First-principles data

r2SCAN+rVV10 gives HoScO3 (Pnma) a shear modulus G of 92 GPa and a Young's modulus of 237 GPa.

r2SCAN+U+rVV10 gives Mn2Sb3O6Cl (P2/c) a shear modulus G of 14 GPa and a Young's modulus of 37 GPa.